AgGa2AsSeS (C222_1); M06-SX; calculated electronic band gap: 1.21 eV
GaNbO4 (010) (Pnc2), 7.0 Å thick layer; hybrid DFT (HSE06); calculated electronic band gap: 4.84 eV
Au2Cu2SnSb (100) (I4mm), 8.3 Å thick layer; HISS; calculated electronic band gap: 0.00 eV
SrPd2Ga (10-10) (P6_3/mmc), 11.3 Å thick layer; r²SCAN+SOC; calculated electronic band gap: 0.00 eV
FeCo4Pt (P6/mmm), (10-10) surface, 10.4 Å film; PBEsol+DMFT; calculated electronic band gap: 0.00 eV
Nb2CoIrPb2 (P-4m2); HISS; calculated electronic band gap: 1.12 eV
SrCa4S5 (010) (C2/m), 8.1 Å thick layer; WC; calculated electronic band gap: 2.33 eV
PdCrO4 (Cmmm); r²SCAN+rVV10; calculated electronic band gap: 0.00 eV
VPt8, (110) film, about 12 Å thick, with Ni for the outermost Pt; DFT (r2SCAN) (remark: doubtful); calculated electronic band gap: 0.00 eV
ramsdellite TiO2 (100) (Pnma), 14.1 Å thick layer; DFT (r2SCAN); calculated electronic band gap: 3.14 eV; vs measured: bulk TiO2 (phase not stated): band gap = 3.2 eV
Na2InRhSe4 (P2/m); DSH; calculated electronic band gap: 1.56 eV
Rb4TeSSe4 (Cm); hybrid DFT (HSE06); calculated electronic band gap: 1.79 eV
RhAsTe (P213), (001) surface, 6.2 Å film; HSEsol; calculated electronic band gap: 0.77 eV
GaAl2As3 (10-10) (P6_3mc), 10.4 Å thick layer; DFT (LDA); calculated electronic band gap: 1.15 eV
Ag5In4 (001) (P-1), 8.8 Å thick layer; hybrid DFT (HSE06); calculated electronic band gap: 0.00 eV
Zr2PtSi2Ge (100) (Pmn2_1), 4.0 Å thick layer; HSEsol; calculated electronic band gap: 0.00 eV
MnP-type ZrTe (110), 6.7 Å thick layer; v2-sregTM; calculated electronic band gap: 0.00 eV
Ag2Cu2In (R-3m), (10-11) surface, 10.0 Å film; hybrid DFT (HSE06); calculated electronic band gap: 0.00 eV
V5Al (100) (Cmmm), 6.4 Å thick layer; HSE12s; calculated electronic band gap: 0.00 eV
RbAu2PSe4 (010) (I222), 8.0 Å thick layer; DFT (r2SCAN); calculated electronic band gap: 2.16 eV
YGa4 (Imma); hybrid DFT (HSE06); calculated electronic band gap: 0.00 eV
CuAlTe2 (Fdd2); OFR2; calculated electronic band gap: 1.31 eV; vs measured: CuAlTe2 (I-42d): band gap = 2.06 eV
Nb4W3Mo4, (110) film, about 9 Å thick (on the ordered crystal's own axes), with Ta for the outermost W; hybrid DFT (HSE06); calculated electronic band gap: 0.00 eV
AuInSb (11-20) (P3m1), 8.1 Å thick layer; DFT (LDA); calculated electronic band gap: 0.00 eV